DFT results

Within hybrid DFT (HSE06), GaAlP2 in #115 (remark: without LO-TO splitting) is found to have a highest zone-center phonon frequency of 441 cm-1. KNbB2O6 in #8 was studied in r²SCAN+rVV10 (remark: without LO-TO splitting), where its highest zone-center phonon frequency equals 1361 cm-1. Within r²SCAN+rVV10, Tl3InBrCl3 in #160 (remark: without LO-TO splitting) is found to have a highest zone-center phonon frequency of 134 cm-1. Within r²SCAN+rVV10, LiAuS2 in #131 (remark: without LO-TO splitting) is found to have a highest zone-center phonon frequency of 478 cm-1.